Calculations on a surface O atom (bonded to 3 Hf, and to Hf of the adsorbate; 1.4 Å below the adsorbate-free surface's top heavy atom) beside the adsorbed product of the step O-H* + O-Hf(NMe2)3* → (O)2Hf(NMe2)2* + HNMe2 (earlier: Hf(NMe2)4 binds at O-H and loses NMe2 as HNMe2) on hydroxylated monoclinic HfO<sub>2</sub> (-111) facet with 2.3 terminal OH and 2.3 μ-OH groups per nm² (θ = 0.76 nm⁻²) with r2SCAN+rVV10 (remark: the product may have lower forms) yield a shortest O-Hf bond distance of 2.08 angstrom, a largest bonded O–Hf distance of 2.28 angstrom and a surface–adsorbate O–Hf bond length of 2.57 angstrom.